Computed values

When As2Ga5P2Sb(100) surface (C2) (17.9 Å thin film) is calculated with LDA, the VBM depth below vacuum is 5.0 eV.
We ran HSE06 on a freestanding sheet of Cl2Co2O3Te (P2_1/m) (1-layer slab) and found that its VBM depth below vacuum is 8.0 eV.
We ran PBEsol on Zn substituting for Cr in a sheet of CrPS3Te (1 in 6) and found that its VBM depth below vacuum is 5.5 eV.
We ran r2SCAN+D3(BJ) on Br6HgRbSc(11-20) surface (P312) (3.5 Å thin film) and found that its VBM depth below vacuum is 7.1 eV.
When a freestanding sheet of CdI6Sn2 (C2/m) (1-layer slab) is calculated with HSE12s, the VBM depth below vacuum is 6.2 eV.
When CaMgP4Si2(100) surface (I-4) (15.8 Å thin film) is calculated with HSE06, the VBM depth below vacuum is 5.8 eV.
We ran PBEsol on AgCl5Na4(11-20) surface (R-3m) (5.9 Å thin film) and found that its VBM depth below vacuum is 5.0 eV.
We ran HLE17 on AuBiCaSe3(010) surface (P2_1/m) (8.1 Å thin film) and found that its VBM depth below vacuum is 6.2 eV.
We ran HISS+SOC on the (100) surface of Cu2AlBSe4 (I-4) (8.1 Å film) (remark: doubtful: the cells may differ in a second way, such as a distortion that only some of them made, so their differences needn't come from the stated change) and found that its VBM depth below vacuum is 6.4 eV.
When the (11-20) surface of CuSiAsS (R3m) (9.4 Å film) is calculated with HISS, the VBM depth below vacuum is 6.0 eV.
When KCO2H(100) surface (Cmcm) (8.8 Å thin film) is calculated with HSE06, the VBM depth below vacuum is 7.9 eV.
We ran optB88-vdW on a freestanding sheet of HfO6SiSn2 (R3) (3L) (remark: doubtful) and found that its VBM depth below vacuum is 4.6 eV.
When a (010) film of CdGeN2 (about 14 Å thick (on the ordered crystal's own axes), with Zn for the outermost Cd) is calculated with vdW-DF3-opt2, the VBM depth below vacuum is 6.4 eV.
When a neutral fluorine vacancy (site 1 of 6) in a sheet of CaF12Sb2 (30-atom supercell) is calculated with r2SCAN (remark: doubtful), the VBM depth below vacuum is 8.3 eV.
When the (110) surface of Cs2NaTiF6 (Fm-3m) (9.3 Å film) is calculated with r2SCAN, the VBM depth below vacuum is 2.6 eV.
We ran HISS on La2N3OTa(100) surface (Immm) (5.9 Å thin film) and found that its VBM depth below vacuum is 3.4 eV.